Simulation summary

r²SCAN predicts that a NaCu7Ga8O16(120) slab [C2/m, No. 12] has a surface energy of 0.79 J/m².
r²SCAN predicts that a Nd3SbO7(001) slab [Cmcm, No. 63] has a surface energy of 1.28 J/m².
r²SCAN predicts that a Ni3Si(112) slab [I4/mmm, No. 139] (no spin) has a surface energy of 1.93 J/m².
r²SCAN predicts that the (321) surface of CaAl12 [I4/mmm] has a surface energy of 0.91 J/m².